Computed values

HSE06 predicts that the N–N complex (N_i–N_i) in monoclinic HfO2 (P21/c) (charge +1, spin 1/2, about C1 symmetry, nucleus: N with 1 N at 1.31 Å, 1 O at 1.38 Å and 3 Hf at 2.12 to 2.87 Å, part of the defect and with the most spin) (remark: this charge is never the stable one) has a l = 1 component of the spin population in the atom's PAW sphere of 0.268 electrons. HSE06 gives an O vacancy defect in low quartz (SiO2) (charge +1, spin 1/2, about C1 symmetry, nucleus: O with 2 Si at 1.61 to 1.62 Å, 1.62 Å from the atom with the most spin, the highest in isotropic coupling's size of 3 such) (remark: this charge is never the stable one) a l = 1 component of the spin population in the atom's PAW sphere of 0.036 electrons.